DFT results

According to r2SCAN ΔSCF, a Ta atom (bonded to 1 O at 2.14 Å, 5 N at 2.20 to 2.40 Å and 2 Ta at 2.74 to 2.76 Å; in the electrode's outer plane) in a stack of monoclinic HfO2(001) between TaN(001) electrodes (remark: atoms' shifts narrowly missed their lab check; one small model of the interface; the stack has a lower, rebuilt form) has a Fermi-referenced Ta 4f binding energy of the solid minus the vacuum-referenced value for TaF5 gas of -11.66 eV and a ΔE_B(Ta 4f) relative to the mean line inside the electrode of 0.28 eV.
At the PBEsol ΔSCF on r2SCAN geometries level, a Ta atom (bonded to 1 O at 2.04 Å and 5 N at 2.22 to 2.28 Å; in the electrode's outer plane) in a stack of TaN(001)–amorphous Al2O3–TaN(001) junction with O added at an areal density of 4.8 nm⁻² (remark: atoms' shifts narrowly missed their lab check; one small model of the interface; the stack has a lower, rebuilt form) shows a Fermi-referenced Ta 4f binding energy of the solid minus the vacuum-referenced value for TaF5 gas of -11.37 eV, a ΔE_B(Ta 4f) relative to the mean line inside the electrode of -0.08 eV, a Ta 4f core-level shift in the initial-state approximation, referenced to the mean line inside the electrode of 0.02 eV and a final-state (screening) contribution to the Ta 4f binding-energy shift, referenced to the electrode-interior average of -0.10 eV.